Computed values

MoWO6 (space group P-1) by r2SCAN+rVV10 → mean bond length at the W site for 4-fold coordination 1.847 Å